{"compound": "Ta(CH3NCH2)(N(CH3)2)4 adsorbed on N-terminated ε-TaN(10-11)", "method": "rev-vdW-DF2", "remark": "some starts fell apart, so it may be short-lived", "length of the longest C-N bond within the adsorbed species [Å]": 1.47, "C–H bond length in the adsorbate [Å]": 1.16}
{"compound": "Al(dmap)I adsorbed on Al-terminated θ-CuAl2(001)", "system": "dmap: 1-dimethylamino-2-propoxide", "method": "rev-vdW-DF2", "length of the longest C-N bond within the adsorbed species [Å]": 1.49, "Al–I bond length in the adsorbate [Å]": 2.61}